DFT results

With LDA, we obtain for vanadium substituting for Ti in trigonal TiSnSe4 (titanium tin selenide) (P-3m1, trigonal) (biaxial ε∥ = +1% on (0001), doping level 1/4) an electronic DOS in a window of about ±0.4 eV centered on the Fermi energy of 0.382 states/eV per atom, a spin polarization P close to the Fermi level of 31.41 %, a total magnetization of the cell of 1.298 Bohr magnetons and a largest on-site spin moment of 1.194 Bohr magnetons.

With r2SCAN, we obtain for a neutral Zr vacancy (VZr) in D023 Al3Zr (I4/mmm, tetragonal) (simulation box of 32 atoms) an electronic DOS in a window of about ±0.4 eV centered on the Fermi energy of 0.282 states/eV per atom.

Calculations on tetragonal Y2PCl3 (P4/mmm, tetragonal) with PBEsol (remark: doubtful) yield an electronic DOS in a window of about ±0.4 eV centered on the Fermi energy of 0.211 states/eV per atom.

Calculations on orthorhombic PdCoIr2Si8 (palladium cobalt iridium silicide) (Cmmm, orthorhombic) with r²SCAN+rVV10 yield an electronic DOS in a window of about ±0.4 eV centered on the Fermi energy of 0.255 states/eV per atom.

Calculations on a neutral Zr vacancy (VZr) (next to 6 N) in tetragonal Zr2CN (P4/mmm, tetragonal) (simulation box of 48 atoms) with r2SCAN yield an electronic DOS in a window of about ±0.4 eV centered on the Fermi energy of 0.202 states/eV per atom.

Calculations on a neutral C vacancy (VC) (site 4 of 4) in monoclinic Sn5C4Ge (Cm, monoclinic) (simulation box of 30 atoms) with LDA yield an electronic DOS in a window of about ±0.4 eV centered on the Fermi energy of 0.224 states/eV per atom.

With PBEsol, we obtain for Ge3C2S2 (P3) (remark: doubtful: the cell's symmetry or starting geometry may have kept it from a lower structure) an electronic DOS in a window of about ±0.4 eV centered on the Fermi energy of 0.193 states/eV per atom.

With PBEsol, we obtain for a neutral Nb vacancy in TiNbAl6 (Cmmm) (32-atom cell) an electronic DOS in a window of about ±0.4 eV centered on the Fermi energy of 0.350 states/eV per atom.

Calculations on orthorhombic Ti4CS (F222, orthorhombic) with PBEsol yield an electronic DOS in a window of about ±0.4 eV centered on the Fermi energy of 0.683 states/eV per atom.

With optB88-vdW, we obtain for I substituting for Te in WVSe2Te2 (P-6m2) (1 in 8) an electronic DOS in a window of about ±0.4 eV centered on the Fermi energy of 0.319 states/eV per atom, a spin polarization P close to the Fermi level of -35.48 %, a total magnetization of the cell of 3.04 Bohr magnetons and a largest on-site spin moment of 0.750 Bohr magnetons.

Calculations on monoclinic Hf2TiVO8 (hafnium titanium vanadium oxide) (P2/m, monoclinic) with LDA (remark: doubtful) yield an electronic DOS in a window of about ±0.4 eV centered on the Fermi energy of 0.242 states/eV per atom and a spin polarization P close to the Fermi level of 96.67 %.

Calculations on Cu12AlZnBi2 (P-6m2) with PBE yield an electronic DOS in a window of about ±0.4 eV centered on the Fermi energy of 0.307 states/eV per atom.